At the PBEsol level, BaZn₃Ga intermetallic (#107) shows a bulk modulus of 53 GPa.

At the HSE06 level, TaTiSiC₃ (#156) shows a bulk modulus of 202 GPa.